Calculated properties

- Ti4Mo in P21/m, (010)-oriented surface, 6.5 Å film: HSE06 density of states within about 0.2 eV of the Fermi energy 1.116 states/eV per atom
- Mg7Sc in Fm-3m, neutral vacancy on the scandium sublattice (V(Sc)), 64-atom cell, Sc-rich: LDA (remark: doubtful: it includes the strain energy of another functional's geometry) formation energy 1.05 eV